## amorphous HfO2 film on amorphous InGaZnO4, In atom (bonded to 4 O at 2.03 to 2.12 Å; 3.4 Å from the defect's centre; 5.6 Å into the amorphous InGaZnO4 from the other interface) at an O vacancy (charge +2; 6.3 Å into the amorphous InGaZnO4 from the interface) in a stack
PBEsol ΔSCF on HSE06 geometries results
remark: atoms' shifts narrowly missed their lab check; one small model of the interface; includes a wider rearrangement of the stack; atoms move off their sites
core-level In 3d binding-energy shift (relative to the mean line inside the amorphous InGaZnO4 without the defect): 0.85 eV
initial-state part of the In 3d shift (relative to the mean line inside the amorphous InGaZnO4 without the defect): 0.96 eV
final-state (screening) part of the In 3d shift (relative to the mean line inside the amorphous InGaZnO4 without the defect): -0.11 eV

## ordered Ga0.25Al0.75P (space group No. 215), Nb replacing Al (Nb_Al), ordered alloy
DD-RSH-CAM results
remark: less sure for a partly filled d or f shell
transition level above valence band (+2/+1): 0.34 eV
transition level below conduction band (+2/+1): 2.12 eV
transition level above valence band (+1/0): 0.97 eV
transition level below conduction band (+1/0): 1.49 eV

## Si2CN4 (space group Aea2), interstitial P
DD-RSH-CAM results
remark: a lower state may be missing; a further charge may be stable; the carriers may be the host's own; a charge may not be stable; this method missed its lab check
lowest stable charge: -3 e

## AlCV2 (space group No. 194), nitrogen trapped by the carbon vacancy, C vacancy creation plus N insertion beside 6 V, chemical potentials set by N2 gas and pure carbon
r²SCAN results
remark: not checked against measurements
solution energy (without zero-point energy): -1.22 eV
solution energy (with zero-point energy): -1.19 eV

## one Zr adatom on a θ-TaN(0001) slab whose next N layer is wholly NH
RPBE results
remark: the same calculation in r2SCAN+rVV10 missed its lab check on barriers; it has partly or wholly broken a bond of the surface; an idealized termination
hopping diffusion barrier in the easiest direction: 1.448 eV

## polar orthorhombic (Pca21) Hf0.5Zr0.5O2 with La on 6.25% of the cation sites and Ta on 6.25% of the cation sites, (001) film at -2% biaxial strain, one quasi-random Hf14Zr14La2Ta2O64 cell, uniform polarization reversal with the polar and spacer layers swapping roles
HSE06 on r2SCAN+rVV10 geometries results
remark: not checked against measurements
switching barrier: 43.4 meV per formula unit

## amorphous indium zinc oxide with an atomic In:Zn ratio of 1:5, O atom (bonded to 1 In and 3 Zn; 3.49 Å from the defect) at interstitial H (charge -1; as a hydroxyl; nearest metals Zn at 2.4 Å, Zn at 2.4 Å, Zn at 2.7 Å, Zn at 2.7 Å and Zn at 3.0 Å)
HSE06 on r2SCAN geometries results
remark: such values missed their lab check; a learned potential made the glass; it may ionize in a larger cell; metals trap two of the electrons, and in HSE06 such forms are almost never as stable as charge +1; includes a lasting rearrangement of the glass
quadrupole coupling C_Q of ¹⁷O: -2.79 MHz

## a shorted capacitor of polar (Pca21) Hf0.5Zr0.5O2 (001) between RuAl(110) electrodes, 8 cation planes thick, ordered alloy, CsCl-type RuAl strained to fit the film, abrupt single-domain model, polarization counted from cubic fluorite, with 1/2 O removed and 1/2 F added for each outermost cation at its top interface, polarized toward the top interface, at the interface that the polarization points toward
r2SCAN+rVV10 results
remark: not checked against measurements; the film reconstructed here
distance from the film's outermost cations to the electrode's first plane: 2.49 Å
buckling of the electrode's first plane: 0.42 Å
Bader charge of the nearer half of the electrode: -2.39 e/nm²
mean Bader charge of the film's outermost F: -0.81 e
mean Bader charge of the film's outermost O: -1.30 e
greatest height of the film's F beyond its outermost cations: -0.12 Å

## reaction Hf(HCl)(NH2)CpCl* → Hf(NH2)CpCl* + HCl* on Hf/N-terminated HfN(100)
harmonic transition-state theory on optB88-vdW//rev-vdW-DF2 results
remark: the same calculation in rev-vdW-DF2 missed its lab check on barriers; a reactant or product has no intact minimum
log10 of the forward rate constant in s⁻¹ (200 °C): 11.2
log10 of the forward rate constant in s⁻¹ (300 °C): 11.4
log10 of the forward rate constant in s⁻¹ (400 °C): 11.5

## amorphous Al3O3N network, one triplet O2 molecule
r2SCAN+rVV10 results
remark: not checked against measurements; a learned potential made the glass; the search can miss sites where the gas takes an electron or reacts; in some cells the gas is partly an ion, which semilocal DFT favours, or another electronic state may be lower, or some of the gas's spin passes to the glass
solution energy at the lowest site (from the free gas, negative if bound, median over 5 cells): 1.09 eV
solution energy at the lowest site with zero-point energy (from the free gas, negative if bound, median over 5 cells): 1.15 eV

## gas-phase dissociative electron attachment e⁻ + ScH(tBu)2 → Sc(tBu)2 + H⁻
ωB97M-V//ωB97X-D3(BJ) results
remark: not checked against measurements
thermochemical threshold energy at 0 K: 2.55 eV

## the aqueous cleavage of the Si-Ge bond of SiH2(GeH3)-GeH3 (a cluster model of SiGe) by F⁻, no further explicit waters, etchant at 1 mol/L, associative path
PBE0-D3(BJ)/SMD//B3LYP-D4 results
remark: this method missed its lab check; the change with temperature is unreliable; rough, as its top isn't a saddle; with so few waters the barrier may be far off; ωB97M-V's barriers for Ge and SiGe are far above those from measured etch rates
log10 of the Eyring rate per bond in s⁻¹ (80 °C, 1 mol/L of etchant): 7.6

## amorphous GeSe2 network, one HCl molecule, lowest-energy site in one cell, centered 3.51 Å from the nearest atom of the pristine glass, shortest contact H–Se 2.40 Å
r2SCAN+rVV10 results
remark: not checked against measurements; a learned potential made the glass
solution energy (from the free gas, negative if bound): -0.47 eV
zero-point correction to the solution energy: 0.04 eV

## 4H-SiC (space group P63mc), Cl on C's site next to N on C's site, in its lowest form at each charge
HSE results
remark: not checked against measurements
relaxation volume (charge +1, Fermi level at the valence band top): 12.3 Å³
relaxation volume (charge +1, Fermi level at the conduction band bottom): 12.7 Å³
slope of the formation energy with tensile biaxial strain in the (001) plane (charge +1, Fermi level at the valence band top): -372 meV/%
slope of the formation energy with tensile strain under uniaxial stress along [100] (charge +1, Fermi level at the valence band top, minimum over orientations): -272 meV/%
slope of the formation energy with tensile strain under uniaxial stress along [100] (charge +1, Fermi level at the valence band top, maximum over orientations): -73 meV/%

## adlayer of RuCp on Al/Ru-terminated RuAl(110), supercell area of 1.77 nm²
r2SCAN+rVV10//rev-vdW-DF2 results
remark: not checked against measurements; the slab's lower magnetic state isn't used
mean formation energy per adsorbate (3.9 per nm², against Ru(s), CH4(g) and H2(g)): 5.82 eV

## amorphous In-Ga-Zn oxide (In:Ga:Zn = 1:1:2), O atom (bonded to 2 In and 1 Zn; 3.53 Å from the defect) at an O vacancy (charge 0; the missing O was bonded to 1 Ga and 2 Zn; nearest metals Zn at 1.6 Å, Ga at 1.6 Å, Zn at 2.1 Å, Zn at 3.3 Å and Ga at 3.3 Å)
LAK on r2SCAN geometries results
remark: such values missed their lab check; a learned potential made the glass; includes a lasting rearrangement of the glass
quadrupole coupling C_Q of ¹⁷O: 4.99 MHz